compound; space group; system; theory; remark; result
bcc titanium; -; -; DFT-r2SCAN; -; "electronic DOS in a window of about ±0.2 eV centered on the Fermi energy 2.213 states/eV per atom; mean carrier speed at the Fermi energy 3.049 10⁵ m/s"
CaSnO2S; P4/mmm; -; DFT-PBE; doubtful; electronic DOS in a window of about ±0.2 eV centered on the Fermi energy 0.054 states/eV per atom
Ag-In-Bi compound Ag3In3Bi2; #6; at 4.5 GPa; DFT-r2SCAN; -; electronic DOS in a window of about ±0.2 eV centered on the Fermi energy 0.354 states/eV per atom
Sr-Hg compound SrHg2; #191; -; PBEsol+D3(BJ); -; electronic DOS in a window of about ±0.2 eV centered on the Fermi energy 0.612 states/eV per atom
Ru; Im-3m; -; DFT-r2SCAN; -; "electronic DOS in a window of about ±0.2 eV centered on the Fermi energy 1.882 states/eV per atom; mean carrier speed at the Fermi energy 3.851 10⁵ m/s; total energy with respect to the face-centered cubic phase 531.8 meV/atom"
RuPdNi2Ge4; Pm; +1.5% biaxial strain in the (001) plane; BLYP; -; "electronic DOS in a window of about ±0.2 eV centered on the Fermi energy 0.552 states/eV per atom; E(ε) − E(0) 3.258 meV/atom; mean in-plane normal stress in the tension-positive convention 1.895 GPa"
TiIrPd2Si4 (titanium iridium palladium silicide); #6; +2% biaxial strain parallel to (001), zero out-of-plane strain; DFT-r2SCAN; -; electronic DOS in a window of about ±0.2 eV centered on the Fermi energy 0.270 states/eV per atom
rhombohedral Sb; R-3m; -2.25% biaxial strain in the (10-10) plane, other dimensions held; DFT-PBE; doubtful: the k-mesh, or the interpolation on it, may be too coarse; electronic DOS in a window of about ±0.2 eV centered on the Fermi energy 0.111 states/eV per atom
HfZrTiN3 (hafnium zirconium titanium nitride); #156; -; WC; -; electronic DOS in a window of about ±0.2 eV centered on the Fermi energy 0.351 states/eV per atom
Ag-Pb compound AgPb; #221; -; DFT-PBEsol; -; "electronic DOS in a window of about ±0.2 eV centered on the Fermi energy 0.339 states/eV per atom; mean carrier speed at the Fermi energy 11.58 10⁵ m/s"
TaTi2VSi4 (tantalum titanium vanadium silicide); #25; at 4 GPa; LAK; -; electronic DOS in a window of about ±0.2 eV centered on the Fermi energy 0.476 states/eV per atom
BaFe2P2 (barium iron phosphide); #139; at 10 GPa; rev-vdW-DF2; -; electronic DOS in a window of about ±0.2 eV centered on the Fermi energy 0.479 states/eV per atom
V2NbN3 (vanadium niobium nitride); #164; at the lattice parameters of Hf2NbN3; DFT-PBEsol; -; electronic DOS in a window of about ±0.2 eV centered on the Fermi energy 0.946 states/eV per atom
cubic antiperovskite Cu3PdN; -; -; DFT-PBE; -; electronic DOS in a window of about ±0.2 eV centered on the Fermi energy 0.111 states/eV per atom
Hf2RuNi; P4/mmm; -1% biaxial strain in the (001) plane; DFT-PBEsol; doubtful: the k-mesh, or the interpolation on it, may be too coarse; electronic DOS in a window of about ±0.2 eV centered on the Fermi energy 0.699 states/eV per atom
Co-Ru-Al compound CoRuAl; #216; -; LAK; doubtful; "electronic DOS in a window of about ±0.2 eV centered on the Fermi energy 0.608 states/eV per atom; spin polarization around the Fermi energy -58.51 %"